[DFT (r2SCAN)] CsBaSb (P6₃/mmc, hexagonal): mean mass of the heavier carrier = 0.33 mₑ
[DFT (r2SCAN)] NaCuHfSe3 (Cmcm): mean mass of the heavier carrier = 0.53 mₑ
[DFT (r2SCAN)] Li₂O₂ (lithium peroxide) (P6̄2m, hexagonal): mean mass of the heavier carrier = 2.27 mₑ, ratio of the heavier carrier's mean mass to the lighter one's = 2.85
[DFT (r2SCAN)] Li₅ReO₆ (C2/m, monoclinic): mean mass of the heavier carrier = 2.81 mₑ, ratio of the heavier carrier's mean mass to the lighter one's = 1.45
[DFT (r2SCAN)] Ba₂HfO₄ (I4/mmm, tetragonal): mean mass of the heavier carrier = 1.81 mₑ, ratio of the heavier carrier's mean mass to the lighter one's = 3.24
[r2SCAN+rVV10] orthorhombic perovskite calcium hafnium sulfide: mean mass of the heavier carrier = 0.79 mₑ
[r2SCAN+rVV10] alpha-beryllium bromide: mean mass of the heavier carrier = 3.16 mₑ, ratio of the heavier carrier's mean mass to the lighter one's = 5.75
[DFT (r2SCAN)] LiZnP (lithium zinc phosphide) (P4/nmm, tetragonal): mean mass of the heavier carrier = 0.49 mₑ
[r2SCAN+rVV10] Tl₃NbS₄ (I4̄3m, cubic): mean mass of the heavier carrier = 1.71 mₑ
[DFT (r2SCAN)] Tl₄OBr₂ (P2₁/m, monoclinic): mean mass of the heavier carrier = 0.62 mₑ
[r2SCAN+rVV10] pyrite-type cadmium peroxide: mean mass of the heavier carrier = 2.41 mₑ, ratio of the heavier carrier's mean mass to the lighter one's = 1.99
[DFT (r2SCAN)] Sb2(AsO4)(PO4) (P21/m): mean mass of the heavier carrier = 1.26 mₑ, ratio of the heavier carrier's mean mass to the lighter one's = 1.17